Computed values

CdK₂Ge (Cmcm), at the lattice parameters of K₂CdSn
functional: r2SCAN0
theoretical lowest direct bandgap: 1.470 eV

Al₂CaSrO₅ (Cm)
functional: MGGAC
median ħω of optical transitions: 11.73 eV

Cr₆ZrGe₆ (P6/mmm)
functional: DFT (PBEsol)
density of states within about 0.4 eV of the Fermi energy: 0.840 states/eV per atom

orthorhombic SnWO₄, strained +4.5% in shear between [001] and [100]
functional: hybrid DFT (HSE06)
theoretical lowest direct bandgap: 2.295 eV
strain energy: 2.723 meV per atom
tangential stress: 1.415 GPa
lab value: unstrained SnWO4 (β, cubic, P213): band gap 2.6 eV

titanium disulfide (TiS₂) (Pa3̄)
functional: rSCAN
remark: doubtful: it includes the strain energy of another functional's geometry
energy relative to the 1T phase: 320.9 meV per atom

LaPd4Zn (F-43m)
functional: DFT (r2SCAN)
mass density: 9.582 g/cm³
mean NN distance: 2.824 Å
a-axis length: 7.587 Å
minimum pair distance r_min around Pd sites: 2.664 Å

BiSn₂Au₄Sb (F222)
functional: PET-MAD-S 1.6 (machine-learned potential)
remark: doubtful: it relaxed to a cell whose proportions differ from the given one's by over 8%
energy relative to the ordered I4/mmm structure: -0.901 meV per atom

ZnHgCdS₃ (P3m1)
functional: DFT (r2SCAN)
remark: without LO-TO splitting
highest-frequency Γ mode without LO–TO splitting: 326 1/cm